Relaxed structures from a DFT study of the reaction O-H* + SiMe3(NHSiMe3) + H2O → O-SiMe3* + SiMe3(NH2) + H2O (first ligand exchange) on α-cristobalite SiO2(101) with 4.9 single silanols per nm²

They can include metastable forms, forms that only their symmetry keeps from distorting, and reference structures, such as a clean host or a free molecule. Many lattices were held, and may come from another functional. Learned potentials proposed many of the starting structures, and made any amorphous part.

A slab (6 C, 37 H, 1 N, 65 O and 34 Si atoms), relaxed in r2SCAN+rVV10 with the first 40 atoms held:
143
Lattice="12.8567 0 0 -2.0524 12.6918 0 0 0 27.5" pbc="T T F"
H 7.08 2.814 6
H 3.353 5.987 6
H -0.375 9.16 6
H 8.755 12.333 6
H 1.73 0.184 6.474
H 10.859 3.357 6.474
H 7.132 6.53 6.474
H 3.405 9.703 6.474
O 5.86 1.102 7.332
O 2.133 4.275 7.332
O 11.262 7.448 7.332
O 7.535 10.621 7.332
Si 6.589 2.542 7.355
Si 2.862 5.715 7.355
Si -0.866 8.888 7.355
Si 8.264 12.061 7.355
Si 2.254 0.295 7.843
O 9.267 0.518 7.773
Si 11.383 3.467 7.843
O 5.539 3.691 7.773
Si 7.656 6.64 7.843
O 1.812 6.864 7.773
Si 3.929 9.813 7.843
O 10.941 10.037 7.773
O 0 2.816 7.898
O 9.129 5.989 7.898
O 5.402 9.162 7.898
O 1.675 12.335 7.898
Si 5.232 0.017 8.345
O 2.383 1.84 8.29
Si 1.505 3.19 8.345
O 11.512 5.013 8.29
Si 10.634 6.363 8.345
O 7.785 8.186 8.29
Si 6.907 9.536 8.345
O 4.058 11.358 8.29
O 7.806 2.577 8.414
O 4.078 5.75 8.414
O 0.351 8.923 8.414
O 9.481 12.096 8.414
Si 1.644 8.063 8.85
Si 9.108 1.722 8.853
O 10.41 2.677 8.866
Si 5.378 4.892 8.858
O 6.681 5.849 8.867
O 2.955 9.012 8.871
Si 10.785 11.239 8.853
O -0.772 12.197 8.867
O 5.257 0.662 9.824
O 1.541 3.835 9.822
O 10.648 7.015 9.823
O 6.914 10.115 9.85
O 1.364 7.486 10.329
O 8.94 1.157 10.359
O 5.196 4.323 10.361
O 10.62 10.673 10.36
O 0.078 2.167 11.223
O 9.184 5.366 11.237
Si 4.606 0.4 11.273
Si 0.865 3.583 11.257
Si 9.991 6.77 11.27
Si 6.287 9.943 11.325
O 1.821 11.648 11.253
O 5.494 8.546 11.472
O 3.556 1.58 11.616
O -0.162 4.781 11.588
O 8.987 7.983 11.64
O 5.303 11.195 11.592
Si 1.922 7.642 11.84
Si 9.417 1.39 11.891
Si 5.657 4.528 11.904
O 3.381 6.969 11.904
Si -1.731 10.895 11.886
O -0.264 10.281 12.138
O 10.883 0.771 12.166
O 7.136 3.922 12.15
O 2.087 9.199 12.244
O 9.534 2.958 12.262
O 5.757 6.082 12.317
O -1.633 12.461 12.264
O 5.769 0.458 12.397
Si 12.435 1.14 12.378
O 2.017 3.588 12.394
Si 8.677 4.323 12.378
O 11.156 6.771 12.392
Si 4.841 7.416 12.447
O 7.498 10.02 12.404
Si 1.297 10.599 12.382
Si 3.337 2.721 12.748
Si -0.386 5.896 12.744
Si 5.05 12.302 12.749
O 8.361 0.625 12.847
O 4.615 3.705 12.835
O 0.895 6.878 12.837
Si 8.808 9.139 12.759
O 10.084 10.119 12.848
O -0.174 1.835 13.838
O 8.904 5.018 13.838
O 1.548 11.254 13.854
O 4.66 7.894 13.963
H 0.748 1.813 14.14
H 9.824 5.02 14.146
O 2.971 2.018 14.175
O -0.744 5.154 14.152
O 8.558 8.472 14.23
H 2.463 11.204 14.173
O 4.735 11.584 14.163
H -0.407 4.255 14.261
H 8.567 7.508 14.282
H 3.413 1.186 14.387
H 5.25 8.481 14.476
H 5.345 10.868 14.466
H 7.795 11.907 14.678
H 7.122 9.398 15.076
O 6.201 9.643 15.275
H 7.73 1.386 15.423
H 11.144 0.118 15.452
C 8.297 12.078 15.635
H 5.641 0.26 15.788
H 8.782 11.143 15.939
H 9.132 2.284 15.99
H 3.547 9.755 16.036
H 6.183 10.209 16.094
C 8.352 1.579 16.299
C 5.386 0.205 16.848
H 4.31 0.01 16.93
Si 9.18 0.041 16.938
H 7.741 2.078 17.055
C 3.506 9.871 17.123
H 5.579 1.179 17.302
H 2.456 9.788 17.422
N 5.958 11.482 17.373
H 4.038 9.017 17.555
Si 4.223 11.496 17.698
H 6.391 10.891 18.084
H 10.934 1.186 18.271
C 10.166 0.434 18.477
H 8.625 12.239 18.865
H 9.524 0.822 19.275
C 3.976 11.641 19.547
H 2.911 11.615 19.801
H 4.386 12.58 19.932
H 4.459 10.82 20.087

A slab (6 C, 37 H, 1 N, 65 O and 34 Si atoms), relaxed in r2SCAN+rVV10 with the first 40 atoms held:
143
Lattice="12.8567 0 0 -2.0524 12.6918 0 0 0 27.5" pbc="T T F"
H 7.08 2.814 6
H 3.353 5.987 6
H -0.375 9.16 6
H 8.755 12.333 6
H 1.73 0.184 6.474
H 10.859 3.357 6.474
H 7.132 6.53 6.474
H 3.405 9.703 6.474
O 5.86 1.102 7.332
O 2.133 4.275 7.332
O 11.262 7.448 7.332
O 7.535 10.621 7.332
Si 6.589 2.542 7.355
Si 2.862 5.715 7.355
Si -0.866 8.888 7.355
Si 8.264 12.061 7.355
Si 2.254 0.295 7.843
O 9.267 0.518 7.773
Si 11.383 3.467 7.843
O 5.539 3.691 7.773
Si 7.656 6.64 7.843
O 1.812 6.864 7.773
Si 3.929 9.813 7.843
O 10.941 10.037 7.773
O 0 2.816 7.898
O 9.129 5.989 7.898
O 5.402 9.162 7.898
O 1.675 12.335 7.898
Si 5.232 0.017 8.345
O 2.383 1.84 8.29
Si 1.505 3.19 8.345
O 11.512 5.013 8.29
Si 10.634 6.363 8.345
O 7.785 8.186 8.29
Si 6.907 9.536 8.345
O 4.058 11.358 8.29
O 7.806 2.577 8.414
O 4.078 5.75 8.414
O 0.351 8.923 8.414
O 9.481 12.096 8.414
Si 1.644 8.063 8.847
Si 9.106 1.721 8.853
O 10.408 2.678 8.863
Si 5.378 4.891 8.857
O 6.68 5.849 8.864
O 2.955 9.011 8.868
Si 10.787 11.239 8.853
O -0.775 12.203 8.864
O 5.267 0.685 9.808
O 1.54 3.842 9.818
O 10.64 7.019 9.821
O 6.894 10.116 9.849
O 1.364 7.48 10.323
O 8.935 1.152 10.354
O 5.199 4.309 10.355
O 10.656 10.666 10.362
O 0.049 2.201 11.219
O 1.835 11.673 11.229
Si 4.622 0.428 11.258
Si 0.857 3.604 11.251
O 9.176 5.392 11.26
Si 9.985 6.796 11.273
Si 6.274 9.988 11.336
O 5.5 8.583 11.526
O 3.551 1.604 11.575
O -0.158 4.814 11.578
O 8.99 8.016 11.642
O 5.295 11.239 11.596
Si 1.935 7.656 11.827
Si 9.395 1.389 11.888
Si 5.657 4.528 11.896
O 3.393 6.982 11.892
Si -1.704 10.918 11.888
O 10.868 0.773 12.164
O 9.535 2.965 12.238
O 7.134 3.922 12.158
O 2.102 9.216 12.208
O -0.233 10.336 12.194
O -1.632 12.493 12.234
O 5.764 6.087 12.281
O 5.772 0.51 12.382
Si 12.416 1.157 12.361
O 2.008 3.597 12.389
Si 8.675 4.325 12.38
O 11.161 6.802 12.386
O 7.515 10.08 12.386
Si 1.345 10.63 12.377
Si 4.85 7.418 12.459
Si 3.333 2.726 12.722
Si -0.379 5.929 12.732
O 4.607 3.715 12.832
O 0.904 6.904 12.833
Si 8.812 9.183 12.751
O 10.102 10.148 12.847
Si 5.02 12.302 12.812
O 8.345 0.646 12.857
O -0.191 1.835 13.835
O 1.692 11.278 13.836
O 8.904 4.988 13.858
O 4.694 7.814 14.001
H 2.65 11.303 14.041
H 0.738 1.829 14.115
O 2.972 1.99 14.138
H 9.833 5.07 14.123
O -0.74 5.186 14.142
O 8.546 8.546 14.232
O 4.732 11.598 14.197
H 3.378 1.125 14.281
H -0.397 4.291 14.254
H 8.462 7.587 14.291
H 5.203 8.513 14.476
H 7.742 12.031 14.503
H 5.52 10.525 14.641
H 6.895 9.605 14.888
H 7.541 1.644 15.056
O 6.001 9.77 15.226
H 11.064 0.292 15.261
H 5.444 0.473 15.34
H 8.958 2.562 15.536
C 8.193 12.285 15.465
C 8.184 1.879 15.905
H 8.628 11.378 15.898
H 3.363 9.977 15.954
H 5.883 10.97 16.336
C 5.178 0.559 16.395
H 4.097 0.408 16.495
Si 9.027 0.392 16.603
H 5.404 1.569 16.741
H 7.604 2.423 16.654
C 3.26 10.231 17.011
N 5.761 11.754 17.053
H 2.195 10.198 17.259
Si 3.945 11.912 17.372
H 3.764 9.451 17.59
H 6.133 11.339 17.911
H 10.568 1.583 18.104
C 9.814 0.802 18.244
H 8.271 12.632 18.687
H 9.086 1.18 18.969
C 3.878 12.3 19.198
H 6.403 0.567 19.431
H 2.835 12.366 19.525
H 4.358 11.526 19.806

A slab (6 C, 37 H, 1 N, 65 O and 34 Si atoms), relaxed in r2SCAN+rVV10 with the first 40 atoms held:
143
Lattice="12.8567 0 0 -2.0524 12.6918 0 0 0 27.5" pbc="T T F"
H 7.08 2.814 6
H 3.353 5.987 6
H -0.375 9.16 6
H 8.755 12.333 6
H 1.73 0.184 6.474
H 10.859 3.357 6.474
H 7.132 6.53 6.474
H 3.405 9.703 6.474
O 5.86 1.102 7.332
O 2.133 4.275 7.332
O 11.262 7.448 7.332
O 7.535 10.621 7.332
Si 6.589 2.542 7.355
Si 2.862 5.715 7.355
Si -0.866 8.888 7.355
Si 8.264 12.061 7.355
Si 2.254 0.295 7.843
O 9.267 0.518 7.773
Si 11.383 3.467 7.843
O 5.539 3.691 7.773
Si 7.656 6.64 7.843
O 1.812 6.864 7.773
Si 3.929 9.813 7.843
O 10.941 10.037 7.773
O 0 2.816 7.898
O 9.129 5.989 7.898
O 5.402 9.162 7.898
O 1.675 12.335 7.898
Si 5.232 0.017 8.345
O 2.383 1.84 8.29
Si 1.505 3.19 8.345
O 11.512 5.013 8.29
Si 10.634 6.363 8.345
O 7.785 8.186 8.29
Si 6.907 9.536 8.345
O 4.058 11.358 8.29
O 7.806 2.577 8.414
O 4.078 5.75 8.414
O 0.351 8.923 8.414
O 9.481 12.096 8.414
Si 1.644 8.063 8.848
Si 9.106 1.721 8.852
O 10.408 2.678 8.864
Si 5.378 4.891 8.856
O 6.68 5.849 8.866
O 2.955 9.011 8.869
Si 10.787 11.24 8.854
O -0.775 12.202 8.864
O 5.259 0.685 9.809
O 1.539 3.844 9.817
O 10.639 7.016 9.823
O 6.895 10.117 9.849
O 1.368 7.474 10.323
O 8.935 1.147 10.351
O 5.202 4.311 10.356
O 10.654 10.67 10.365
O 0.051 2.199 11.216
Si 0.855 3.604 11.248
O 1.831 11.675 11.236
Si 4.618 0.43 11.261
O 9.174 5.394 11.269
Si 9.986 6.796 11.276
Si 6.271 9.987 11.334
O 5.497 8.581 11.518
O 3.548 1.605 11.587
O -0.165 4.811 11.577
O 8.993 8.018 11.645
O 5.288 11.234 11.597
Si 1.934 7.651 11.828
Si 9.395 1.383 11.885
Si 5.66 4.532 11.897
O 3.392 6.978 11.906
Si -1.706 10.921 11.891
O 10.869 0.769 12.162
O 9.535 2.959 12.232
O 7.135 3.923 12.165
O 2.099 9.211 12.204
O -0.237 10.331 12.196
O -1.628 12.495 12.241
O 5.769 6.09 12.285
O 5.771 0.511 12.382
Si 12.416 1.158 12.36
O 2.004 3.603 12.388
Si 8.678 4.32 12.383
O 11.161 6.801 12.391
O 7.51 10.076 12.388
Si 1.341 10.625 12.378
Si 4.853 7.42 12.458
Si 3.33 2.736 12.725
Si -0.382 5.924 12.734
O 4.607 3.721 12.83
O 0.903 6.899 12.835
Si 8.811 9.186 12.751
O 10.097 10.155 12.85
Si 5.017 12.3 12.812
O 8.344 0.642 12.852
O -0.194 1.846 13.829
O 1.689 11.258 13.841
O 8.914 4.97 13.866
O 4.704 7.828 13.999
H 2.65 11.297 14.033
H 0.734 1.836 14.116
H 9.846 5.058 14.12
O -0.743 5.175 14.142
O 2.963 2.023 14.151
H -0.41 4.274 14.241
O 8.552 8.55 14.235
O 4.727 11.602 14.199
H 3.413 1.192 14.347
H 8.459 7.593 14.295
H 5.232 8.518 14.467
H 5.555 10.518 14.637
H 7.657 12.154 14.607
H 7.229 1.621 14.94
H 6.93 9.619 14.886
O 6.033 9.776 15.22
H 5.278 0.416 15.338
H 10.826 0.605 15.344
H 8.51 2.676 15.513
C 8.032 12.521 15.565
C 7.782 1.918 15.83
H 3.366 9.819 15.756
H 8.55 11.702 16.076
H 3.857 0.06 16.339
H 5.82 11 16.333
C 4.913 0.354 16.364
H 7.097 2.402 16.531
Si 8.725 0.53 16.604
H 4.978 1.338 16.833
C 3.249 10.008 16.824
N 5.598 11.768 17.033
H 2.194 9.858 17.075
Si 3.765 11.722 17.289
H 3.833 9.251 17.357
H 5.988 11.41 17.909
H 10.018 1.923 18.171
C 9.356 1.059 18.279
H 9.932 0.271 18.775
H 8.542 1.358 18.946
C 3.614 12.007 19.128
H 6.068 0.289 19.421
H 2.562 11.988 19.427
H 4.13 11.237 19.712

A slab (6 C, 37 H, 1 N, 65 O and 34 Si atoms), relaxed in r2SCAN+rVV10 with the first 40 atoms held:
143
Lattice="12.8567 0 0 -2.0524 12.6918 0 0 0 27.5" pbc="T T F"
H 7.08 2.814 6
H 3.353 5.987 6
H -0.375 9.16 6
H 8.755 12.333 6
H 1.73 0.184 6.474
H 10.859 3.357 6.474
H 7.132 6.53 6.474
H 3.405 9.703 6.474
O 5.86 1.102 7.332
O 2.133 4.275 7.332
O 11.262 7.448 7.332
O 7.535 10.621 7.332
Si 6.589 2.542 7.355
Si 2.862 5.715 7.355
Si -0.866 8.888 7.355
Si 8.264 12.061 7.355
Si 2.254 0.295 7.843
O 9.267 0.518 7.773
Si 11.383 3.467 7.843
O 5.539 3.691 7.773
Si 7.656 6.64 7.843
O 1.812 6.864 7.773
Si 3.929 9.813 7.843
O 10.941 10.037 7.773
O 0 2.816 7.898
O 9.129 5.989 7.898
O 5.402 9.162 7.898
O 1.675 12.335 7.898
Si 5.232 0.017 8.345
O 2.383 1.84 8.29
Si 1.505 3.19 8.345
O 11.512 5.013 8.29
Si 10.634 6.363 8.345
O 7.785 8.186 8.29
Si 6.907 9.536 8.345
O 4.058 11.358 8.29
O 7.806 2.577 8.414
O 4.078 5.75 8.414
O 0.351 8.923 8.414
O 9.481 12.096 8.414
Si 9.113 1.725 8.84
Si 1.643 8.062 8.848
Si 10.777 11.239 8.845
O 10.409 2.685 8.862
Si 5.378 4.89 8.856
O 6.679 5.849 8.866
O 2.954 9.012 8.871
O -0.771 12.187 8.869
O 1.558 3.842 9.815
O 10.687 7.018 9.817
O 5.286 0.612 9.854
O 6.872 10.126 9.859
O 8.974 1.138 10.33
O 5.21 4.288 10.348
O 1.367 7.475 10.326
O 10.528 10.664 10.333
O 0.219 2.063 11.193
O 9.26 5.312 11.189
Si 4.697 0.318 11.331
Si 0.935 3.513 11.257
Si 10.055 6.718 11.263
O 1.89 11.576 11.28
Si 6.332 9.899 11.37
O 5.579 8.474 11.47
O -0.142 4.654 11.635
O 3.635 1.486 11.7
O 9.033 7.899 11.659
Si 9.505 1.367 11.84
O 3.436 6.92 11.824
Si 1.964 7.57 11.825
O -0.246 10.136 11.847
Si -1.708 10.809 11.818
O 5.338 11.081 11.83
Si 5.727 4.462 11.876
O 10.969 0.721 12.077
O 7.216 3.86 12.073
O 9.65 2.933 12.218
Si 12.523 1.051 12.34
Si 8.752 4.269 12.327
O 5.817 6.013 12.296
O 2.097 9.113 12.304
Si 1.261 10.495 12.302
O -1.561 12.355 12.261
O 2.115 3.552 12.359
O 11.228 6.703 12.377
Si 4.89 7.339 12.408
O 7.594 9.959 12.393
O 5.837 0.34 12.477
O 8.44 0.651 12.788
Si 3.414 2.681 12.77
O 4.719 3.63 12.835
Si -0.335 5.809 12.753
O 0.971 6.761 12.823
Si 8.882 9.064 12.766
O 10.18 10.017 12.843
Si 5.168 12.282 12.924
O -0.114 1.756 13.798
O 8.945 4.968 13.793
O 1.287 11.158 13.79
O 4.674 7.791 13.929
H 0.8 1.739 14.124
H 9.856 4.966 14.124
O 2.997 2.085 14.231
O -0.701 5.116 14.185
O 8.627 8.408 14.243
H -0.384 4.213 14.31
H 8.619 7.442 14.285
H 5.297 8.38 14.422
O 5.164 11.792 14.448
H 7.811 11.893 14.396
H 6.569 1.711 14.472
H 1.594 10.579 14.492
H 3.54 1.386 14.614
H 5.959 10.315 14.714
H 7.12 9.253 14.992
H 3.277 9.635 15.046
H 8.028 2.459 15.116
H 4.884 0.098 15.205
O 6.201 9.488 15.216
C 7.217 1.756 15.348
H 10.43 0.559 15.373
C 7.737 12.36 15.378
Si 8.068 0.178 15.935
C 2.973 9.622 16.097
H 8.17 11.681 16.122
H 6.658 2.214 16.169
H 1.906 9.375 16.164
H 1.411 12.509 16.245
C 2.493 12.678 16.239
H 3.509 8.782 16.55
H 5.573 10.591 16.534
H 4.754 0.906 16.792
N 5.15 11.452 16.927
Si 3.346 11.209 16.982
H 9.188 1.867 17.462
C 8.62 0.946 17.632
H 5.502 11.541 17.878
H 9.27 0.284 18.22
H 7.769 1.224 18.271
C 2.95 11.069 18.796
H 1.875 10.928 18.943
H 3.457 10.215 19.257
H 3.238 11.971 19.344

A slab (6 C, 37 H, 1 N, 65 O and 34 Si atoms), relaxed in r2SCAN+rVV10 with the first 40 atoms held:
143
Lattice="12.8567 0 0 -2.0524 12.6918 0 0 0 27.5" pbc="T T F"
H 7.08 2.814 6
H 3.353 5.987 6
H -0.375 9.16 6
H 8.755 12.333 6
H 1.73 0.184 6.474
H 10.859 3.357 6.474
H 7.132 6.53 6.474
H 3.405 9.703 6.474
O 5.86 1.102 7.332
O 2.133 4.275 7.332
O 11.262 7.448 7.332
O 7.535 10.621 7.332
Si 6.589 2.542 7.355
Si 2.862 5.715 7.355
Si -0.866 8.888 7.355
Si 8.264 12.061 7.355
Si 2.254 0.295 7.843
O 9.267 0.518 7.773
Si 11.383 3.467 7.843
O 5.539 3.691 7.773
Si 7.656 6.64 7.843
O 1.812 6.864 7.773
Si 3.929 9.813 7.843
O 10.941 10.037 7.773
O 0 2.816 7.898
O 9.129 5.989 7.898
O 5.402 9.162 7.898
O 1.675 12.335 7.898
Si 5.232 0.017 8.345
O 2.383 1.84 8.29
Si 1.505 3.19 8.345
O 11.512 5.013 8.29
Si 10.634 6.363 8.345
O 7.785 8.186 8.29
Si 6.907 9.536 8.345
O 4.058 11.358 8.29
O 7.806 2.577 8.414
O 4.078 5.75 8.414
O 0.351 8.923 8.414
O 9.481 12.096 8.414
Si 9.113 1.725 8.84
Si 1.643 8.062 8.848
Si 10.777 11.239 8.845
O 10.409 2.685 8.862
Si 5.378 4.89 8.856
O 6.68 5.849 8.866
O 2.953 9.012 8.871
O -0.771 12.187 8.869
O 1.558 3.842 9.815
O 10.688 7.019 9.817
O 5.286 0.611 9.854
O 6.872 10.126 9.859
O 8.976 1.14 10.331
O 5.209 4.291 10.349
O 1.367 7.473 10.325
O 10.528 10.666 10.334
O 0.222 2.061 11.193
O 9.259 5.314 11.187
Si 4.697 0.319 11.332
Si 0.935 3.513 11.257
Si 10.056 6.718 11.262
O 1.887 11.578 11.284
Si 6.333 9.9 11.37
O 5.578 8.476 11.47
O -0.143 4.652 11.635
O 3.637 1.489 11.699
O 9.035 7.901 11.658
Si 9.507 1.37 11.84
O 3.436 6.919 11.824
Si 1.964 7.568 11.823
O -0.247 10.135 11.847
Si -1.709 10.809 11.82
O 5.341 11.083 11.832
Si 5.727 4.466 11.877
O 10.97 0.725 12.079
O 7.215 3.863 12.072
O 9.651 2.937 12.218
Si 12.525 1.052 12.342
Si 8.751 4.273 12.326
O 5.817 6.016 12.299
O 2.096 9.111 12.301
Si 1.26 10.493 12.303
O -1.561 12.355 12.265
O 2.116 3.554 12.359
O 11.229 6.702 12.377
Si 4.889 7.342 12.41
O 7.595 9.959 12.394
O 5.837 0.341 12.478
O 8.439 0.656 12.787
Si 3.415 2.683 12.77
O 4.719 3.634 12.836
Si -0.335 5.807 12.753
O 0.971 6.759 12.821
Si 8.883 9.063 12.767
O 10.18 10.017 12.845
Si 5.17 12.285 12.924
O -0.111 1.76 13.799
O 8.944 4.974 13.791
O 1.29 11.148 13.794
O 4.671 7.797 13.929
H 0.804 1.745 14.123
H 9.855 4.97 14.124
O 2.998 2.084 14.229
O -0.701 5.115 14.185
O 8.629 8.404 14.243
H -0.386 4.21 14.309
H 8.614 7.439 14.282
H 5.295 8.383 14.424
O 5.167 11.799 14.45
H 7.813 11.901 14.393
H 6.558 1.716 14.469
H 1.587 10.561 14.495
H 3.532 1.372 14.601
H 5.964 10.315 14.717
H 7.121 9.253 14.997
H 8.017 2.468 15.103
H 3.288 9.6 15.106
H 4.888 0.079 15.177
O 6.203 9.49 15.22
C 7.209 1.764 15.341
H 10.426 0.576 15.361
C 7.738 12.375 15.372
Si 8.066 0.188 15.928
H 8.176 11.703 16.12
H 6.654 2.223 16.164
H 1.906 9.376 16.217
C 2.974 9.619 16.154
H 1.406 12.498 16.208
C 2.487 12.677 16.209
H 5.565 10.602 16.539
H 3.504 8.792 16.638
H 4.735 0.917 16.745
N 5.149 11.466 16.93
Si 3.343 11.231 16.994
H 9.182 1.885 17.453
C 8.617 0.961 17.624
H 5.505 11.558 17.879
H 9.271 0.303 18.213
H 7.766 1.236 18.262
C 2.937 11.144 18.81
H 1.86 11.016 18.953
H 3.435 10.301 19.298
H 3.229 12.06 19.332

A slab (6 C, 37 H, 1 N, 65 O and 34 Si atoms), relaxed in r2SCAN+rVV10 with the first 40 atoms held:
143
Lattice="12.8567 0 0 -2.0524 12.6918 0 0 0 27.5" pbc="T T F"
H 7.08 2.814 6
H 3.353 5.987 6
H -0.375 9.16 6
H 8.755 12.333 6
H 1.73 0.184 6.474
H 10.859 3.357 6.474
H 7.132 6.53 6.474
H 3.405 9.703 6.474
O 5.86 1.102 7.332
O 2.133 4.275 7.332
O 11.262 7.448 7.332
O 7.535 10.621 7.332
Si 6.589 2.542 7.355
Si 2.862 5.715 7.355
Si -0.866 8.888 7.355
Si 8.264 12.061 7.355
Si 2.254 0.295 7.843
O 9.267 0.518 7.773
Si 11.383 3.467 7.843
O 5.539 3.691 7.773
Si 7.656 6.64 7.843
O 1.812 6.864 7.773
Si 3.929 9.813 7.843
O 10.941 10.037 7.773
O 0 2.816 7.898
O 9.129 5.989 7.898
O 5.402 9.162 7.898
O 1.675 12.335 7.898
Si 5.232 0.017 8.345
O 2.383 1.84 8.29
Si 1.505 3.19 8.345
O 11.512 5.013 8.29
Si 10.634 6.363 8.345
O 7.785 8.186 8.29
Si 6.907 9.536 8.345
O 4.058 11.358 8.29
O 7.806 2.577 8.414
O 4.078 5.75 8.414
O 0.351 8.923 8.414
O 9.481 12.096 8.414
Si 9.113 1.725 8.84
Si 1.642 8.062 8.849
Si 10.776 11.238 8.845
O 10.409 2.685 8.862
Si 5.377 4.89 8.857
O 6.679 5.849 8.865
O 2.953 9.012 8.871
O -0.772 12.187 8.868
O 1.558 3.844 9.814
O 10.688 7.019 9.816
O 5.287 0.611 9.854
O 6.872 10.127 9.859
O 8.977 1.139 10.331
O 5.21 4.288 10.349
O 1.365 7.474 10.325
O 10.528 10.663 10.333
O 0.23 2.057 11.191
O 9.267 5.309 11.187
Si 4.703 0.318 11.333
Si 0.939 3.511 11.258
Si 10.06 6.715 11.262
O 1.896 11.575 11.287
Si 6.337 9.897 11.371
O 5.588 8.471 11.471
O -0.141 4.647 11.639
O 3.64 1.484 11.701
O 9.036 7.896 11.659
Si 9.512 1.366 11.839
O 3.439 6.92 11.811
Si 1.966 7.567 11.822
O -0.242 10.129 11.841
Si -1.704 10.804 11.817
O 5.342 11.077 11.835
Si 5.729 4.461 11.877
O 10.977 0.722 12.072
O 7.219 3.86 12.069
O 9.653 2.932 12.221
Si 12.531 1.048 12.339
Si 8.755 4.269 12.325
O 5.818 6.012 12.297
O 2.095 9.109 12.307
Si 1.263 10.493 12.302
O -1.556 12.35 12.262
O 2.122 3.552 12.357
O 11.234 6.702 12.374
Si 4.89 7.338 12.406
O 7.602 9.959 12.391
O 5.846 0.341 12.477
O 8.45 0.645 12.787
Si 3.418 2.679 12.772
O 4.723 3.628 12.836
Si -0.331 5.805 12.754
O 0.977 6.754 12.821
Si 8.887 9.06 12.766
O 10.188 10.011 12.845
Si 5.175 12.281 12.925
O -0.106 1.754 13.797
O 8.946 4.973 13.79
O 1.292 11.164 13.787
O 4.664 7.788 13.925
H 0.808 1.739 14.123
H 9.855 4.968 14.124
O 2.998 2.082 14.231
O -0.701 5.119 14.187
O 8.63 8.402 14.242
H -0.379 4.22 14.323
H 8.617 7.437 14.281
H 5.288 8.372 14.423
H 7.826 11.877 14.386
H 6.563 1.703 14.482
H 1.446 10.555 14.515
O 5.175 11.793 14.451
H 3.536 1.377 14.61
H 5.97 10.296 14.713
H 7.123 9.231 14.992
H 8.049 2.435 15.074
H 3.244 9.64 15.066
H 4.884 0.083 15.208
O 6.205 9.471 15.215
C 7.234 1.749 15.34
H 10.448 0.53 15.378
C 7.748 12.337 15.371
Si 8.076 0.162 15.922
C 2.966 9.62 16.124
H 8.171 11.648 16.111
H 6.704 2.227 16.169
H 1.901 9.369 16.214
C 2.498 12.676 16.245
H 1.416 12.512 16.26
H 5.571 10.577 16.538
H 3.514 8.782 16.565
H 4.766 0.909 16.787
N 5.156 11.442 16.928
Si 3.351 11.211 16.996
H 9.204 1.851 17.444
C 8.637 0.93 17.619
H 5.514 11.536 17.876
H 9.291 0.269 18.205
H 7.789 1.208 18.26
C 2.967 11.09 18.815
H 1.893 10.956 18.973
H 3.474 10.24 19.282
H 3.263 11.998 19.351
